Computed values

Crystal & Space group & System & Theory & Remark & Result \\
\hline
MgSiO3 ilmenite & - & +2% uniaxial strain along [0001] & DFT (PBEsol) & - & elastic strain energy 3.489 meV/atom; uniaxial stress σ (positive in tension) 6.329 GPa \\
WMoN2 & P3m1, trigonal & +1.5% biaxial strain in the (0001) plane, other dimensions held & DFT (PBE) & doubtful & elastic strain energy 9.992 meV/atom \\
Sc2Se2Te & - & 2D form, +1.5% biaxial strain in its plane & PET-MAD-S 1.6 (machine-learned potential) & - & elastic strain energy 4.063 meV/atom; mean in-plane 2D stress (positive = tensile) 1.532 N/m \\
BiSb3SeTe5 & Cm, monoclinic & -3% biaxial strain in the (001) plane & r²SCAN+D3(BJ) & - & elastic strain energy 15.21 meV/atom; ⟨σ∥⟩ (tension positive) -2.591 GPa \\
In2GeSiO7 & Cm, monoclinic & +2% uniaxial strain along [010] & SevenNet-l3i5 (machine-learned potential) & - & elastic strain energy 1.744 meV/atom; uniaxial stress σ (positive in tension) 2.179 GPa \\
Ba2ZrTiO6 & P4/mmm & +3% uniaxial strain along [001], other dimensions held & r2SCAN meta-GGA & - & elastic strain energy 11.17 meV/atom; uniaxial stress σ (positive in tension) 8.169 GPa \\
Sr3Hf2ZrO9 & P4/mmm, tetragonal & +3% biaxial strain in the (001) plane, other dimensions held & r2SCAN meta-GGA & - & elastic strain energy 30.88 meV/atom; ⟨σ∥⟩ (tension positive) 11.19 GPa \\
TiF2Br2 & Cmmm, orthorhombic & +1% biaxial strain in the (010) plane & PBE+D3(BJ) & - & elastic strain energy 1.632 meV/atom; ⟨σ∥⟩ (tension positive) 1.430 GPa \\
rocksalt MgO & - & +3% biaxial strain in the (111) plane & rigid-ion Morse (force field) & - & elastic strain energy 17.06 meV/atom; ⟨σ∥⟩ (tension positive) 9.105 GPa \\
Ge3Si & R3m, rhombohedral & +1.2% shear strain between [0001] and [11-20] & PET-OMat-S (machine-learned potential) & - & elastic strain energy 0.406 meV/atom; shear stress 0.493 GPa \\
SiGe & R-3m, rhombohedral & +1% biaxial strain in the (0001) plane & DFT (PBE) & - & elastic strain energy 2.415 meV/atom; ⟨σ∥⟩ (tension positive) 1.746 GPa \\
MnFeTe2 & - & 2D form, -2% uniaxial strain in its plane, at right angles to a shortest lattice vector & SevenNet-0 (machine-learned potential) & - & elastic strain energy 1.705 meV/atom; uniaxial stress (tension positive) -0.765 N/m \\
BaCaTiO4 & I4mm, tetragonal & -0.8% biaxial strain in the (100) plane & DFT (PBEsol) & - & elastic strain energy 1.462 meV/atom; ⟨σ∥⟩ (tension positive) -1.914 GPa \\
ZrSiC2 & P63mc, hexagonal & -1.2% biaxial strain in the (0001) plane & PET-OMAD-S+D3(BJ) (machine-learned potential) & - & elastic strain energy 3.171 meV/atom; ⟨σ∥⟩ (tension positive) -3.351 GPa \\
L1₀-ordered AuAg & - & +1% biaxial strain in the (100) plane, other dimensions held & SevenNet-l3i5 (machine-learned potential) & - & elastic strain energy 2.646 meV/atom; ⟨σ∥⟩ (tension positive) 2.286 GPa \\
sinoite (Si2N2O) & - & -1.2% biaxial strain in the (001) plane & PET-OMat-S (machine-learned potential) & - & elastic strain energy 3.748 meV/atom; ⟨σ∥⟩ (tension positive) -3.709 GPa \\
GeSb2Te4 & R-3m, rhombohedral & -2.25% uniaxial strain along [1-100] & MACE-MPA-0 (machine-learned potential) & - & elastic strain energy 1.350 meV/atom; uniaxial stress σ (positive in tension) -0.611 GPa \\
beta-NaHSO4 & - & +1.2% shear strain between [100] and [010] & DFT (PBE) & - & elastic strain energy 0.097 meV/atom; shear stress 0.211 GPa \\
In2GaP3 & Imm2, orthorhombic & -0.8% uniaxial strain along [010] & PET-OMAD-S (machine-learned potential) & - & elastic strain energy 0.431 meV/atom; uniaxial stress σ (positive in tension) -0.737 GPa \\
KAgTe & P4/nmm & +1% uniaxial strain along [100] & DFT (PBEsol) & - & elastic strain energy 0.389 meV/atom; uniaxial stress σ (positive in tension) 0.424 GPa \\
YSc2Al2N5 & R3m, rhombohedral & -2% biaxial strain in the (0001) plane & DFT (PBEsol) & - & elastic strain energy 13.93 meV/atom; ⟨σ∥⟩ (tension positive) -10.61 GPa \\
NaAuTe & P63/mmc, hexagonal & -0.5% uniaxial strain along [0001] & vdW-DF & - & elastic strain energy 0.051 meV/atom; uniaxial stress σ (positive in tension) -0.105 GPa \\
monoclinic LiBO2 & - & -1.5% biaxial strain in the (001) plane, other dimensions held & PET-MAD-S 1.6 (machine-learned potential) & - & elastic strain energy 3.789 meV/atom; ⟨σ∥⟩ (tension positive) -4.471 GPa \\
C3Si & P-4m2, tetragonal & +2% biaxial strain in the (001) plane, other dimensions held & DFT (PBEsol) & - & elastic strain energy 12.36 meV/atom; ⟨σ∥⟩ (tension positive) 12.52 GPa \\
Ni2Cu5 & C2/m, monoclinic & -2% biaxial strain in the (001) plane & PET-OMat-S (machine-learned potential) & - & elastic strain energy 6.716 meV/atom; ⟨σ∥⟩ (tension positive) -4.921 GPa \\
monoclinic ZrO2 & P21/c & +1.6% biaxial strain in the (100) plane & DFT (PBE) & - & elastic strain energy 6.366 meV/atom; ⟨σ∥⟩ (tension positive) 5.421 GPa \\
CuCo4AlSe8 & F-43m & -1.5% uniaxial strain along [111], other dimensions held & DFT (PBE) & - & elastic strain energy 2.063 meV/atom; uniaxial stress σ (positive in tension) -2.357 GPa \\
Sn3GeSi2 & P3m1, trigonal & +0.5% biaxial strain in the (10-10) plane & GFN1-xTB (tight binding) & - & elastic strain energy 0.414 meV/atom; ⟨σ∥⟩ (tension positive) 0.484 GPa \\
Zr3Ag4Ge2 & P-62m, hexagonal & -3% biaxial strain in the (0001) plane & PET-OMat-S (machine-learned potential) & - & elastic strain energy 11.52 meV/atom; ⟨σ∥⟩ (tension positive) -3.322 GPa \\
Ge7C & P3m1, trigonal & -0.8% biaxial strain in the (0001) plane & PET-MAD-S 1.6 (machine-learned potential) & - & elastic strain energy 1.428 meV/atom; ⟨σ∥⟩ (tension positive) -1.443 GPa \\
rocksalt CsCl & Fm-3m, cubic & -1% uniaxial strain along [111] & CHGNet 0.3.0 (machine-learned potential) & - & elastic strain energy 0.155 meV/atom; uniaxial stress σ (positive in tension) -0.106 GPa \\
Ta3NbS8 & Pmm2, orthorhombic & -1% biaxial strain in the (010) plane & PBE+D3(BJ) & - & elastic strain energy 3.511 meV/atom; ⟨σ∥⟩ (tension positive) -2.768 GPa \\